First-principles data

Calculations on Hf-O-N glass (N/(N+O) = 0.5) with r2SCAN+rVV10 (remark: a learned potential made the glass) yield a mass density ρm of 10.09 g cm⁻³, an elastic modulus of 163 GPa, an average number of nearest neighbors per cation of 5.90, a bond length (mean) of 2.136 Å and a ΔEf of -2.68 eV per atom.

With r2SCAN+rVV10, we obtain for Si-B-O-N glass (cation ratio Si:B = 63:37, N/(N+O) = 0.45) (remark: a learned potential made the glass) a mass density ρm of 2.261 g cm⁻³, an elastic modulus of 95.0 GPa, an average number of nearest neighbors per cation of 3.55, a bond length (mean) of 1.603 Å and a ΔEf of -1.89 eV per atom.

Calculations on Hf-Si-Al-O-N glass (cation ratio Hf:Si:Al = 54:33:13, N/(N+O) = 0.17) with r2SCAN+rVV10 (remark: a learned potential made the glass) yield a mass density ρm of 6.596 g cm⁻³, an elastic modulus of 132 GPa, an average number of nearest neighbors per cation of 5.21, a bond length (mean) of 1.967 Å and a ΔEf of -3.02 eV per atom.

With r2SCAN+rVV10, we obtain for SiAlPOx glass (Si:Al:P = 39:36:25) (remark: a learned potential made the glass) a mass density ρm of 2.410 g cm⁻³, an elastic modulus of 65.1 GPa, an average number of nearest neighbors per cation of 4.04, a bond length (mean) of 1.647 Å and a ΔEf of -2.88 eV per atom.